Calculations on Al1 Cd2 Cu1 Te4 (space group No. 82) with r2SCAN+rVV10 yield a heat of formation of -0.45 eV per atom.
Calculations on cupric oxide (CuO) (space group No. 84) with r2SCAN+U yield a heat of formation of -0.77 eV per atom. In the lab, CuO (C2/c) shows a formation enthalpy of -157 kJ/mol (298 K).
Calculations on Al1 Ca1 Si1 (space group No. 62) with r2SCAN meta-GGA yield a heat of formation of -0.41 eV per atom.
Calculations on Cs2 In1 Sb2 Tl1 (space group No. 15) with r2SCAN+rVV10 yield a heat of formation of -0.49 eV per atom.
With r2SCAN+rVV10, we obtain for AlGe2Si2As (space group Pmn21) a heat of formation of -0.17 eV per atom.
With r2SCAN meta-GGA, we obtain for Ho2 Sr1 Te3 (space group No. 164) a heat of formation of -1.65 eV per atom.
With HSE06 hybrid DFT, we obtain for zinc blende cadmium selenide a heat of formation of -0.76 eV per atom. As measured, CdSe (α, P63mc) has a formation enthalpy of -139 kJ/mol (298.15 K, from vapour pressure at 813-1013 K, Knudsen effusion).
Calculations on Sb2O3 (space group Iba2) with DFT-LDA yield a heat of formation of -1.53 eV per atom. In experiments on Sb4O6 (senarmontite, cubic, Fd-3m), the formation enthalpy is -336.8 kcal/mol.